Calculated properties

| formula | space group | functional | result |
|---|---|---|---|
| LaNiPdAl<sub>5</sub> | Imm2 | r2SCAN | Ni quadrupolar coupling magnitude 5.65 MHz; position of the highest-frequency peak in the nickel NQR spectrum 3.06 MHz; Pd-site V<sub>zz</sub> 1.63 ×10²¹ V/m²; Pd quadrupolar asymmetry parameter η<sub>Q</sub> 0.18; Pd quadrupolar coupling magnitude 26.1 MHz; position of the highest-frequency peak in the palladium NQR spectrum 7.77 MHz |
| ZrV(PO4)2 | C2/m | r2SCAN+U | V quadrupolar coupling magnitude 8.04 MHz; position of the highest-frequency peak in the vanadium NQR spectrum 1.72 MHz; P-site V<sub>zz</sub> -3.54 ×10²¹ V/m²; P quadrupolar asymmetry parameter η<sub>Q</sub> 0.01 |
| PdBi2 | I4/mmm | r2SCAN+rVV10 | Bi quadrupolar coupling magnitude 16.6 MHz; position of the highest-frequency peak in the bismuth NQR spectrum 2.77 MHz |
| NaCuSbTe3 | P21/m | r2SCAN+rVV10 | Cu quadrupolar coupling magnitude 12.5 MHz; position of the highest-frequency peak in the copper NQR spectrum 6.37 MHz; Sb-site V<sub>zz</sub> 3.64 ×10²¹ V/m²; Sb quadrupolar asymmetry parameter η<sub>Q</sub> 0.25; Sb quadrupolar coupling magnitude 47.8 MHz; position of the highest-frequency peak in the antimony NQR spectrum 14.2 MHz |
| Rb<sub>2</sub>LiInP<sub>2</sub> | Ibam | r2SCAN+rVV10 | Li quadrupolar coupling magnitude 0.090 MHz; position of the highest-frequency peak in the lithium NQR spectrum 0.049 MHz; In-site V<sub>zz</sub> -1.75 ×10²¹ V/m²; In quadrupolar asymmetry parameter η<sub>Q</sub> 0.17; In quadrupolar coupling magnitude 32.8 MHz; position of the highest-frequency peak in the indium NQR spectrum 5.45 MHz |
| BaCd2O2S2Sr | P3m1, trigonal | r2SCAN | Sr quadrupolar coupling magnitude 79.9 MHz; position of the highest-frequency peak in the strontium NQR spectrum 13.3 MHz |
| MgNi<sub>5</sub>Ga<sub>2</sub> | I4/mmm | r2SCAN | Ga quadrupolar coupling magnitude 7.57 MHz; position of the highest-frequency peak in the gallium NQR spectrum 3.78 MHz |
| bismuth sulfide (Bi<sub>2</sub>S<sub>3</sub>) | R-3c | r2SCAN+rVV10 | S quadrupolar coupling magnitude 10.2 MHz; position of the highest-frequency peak in the sulfur NQR spectrum 5.10 MHz |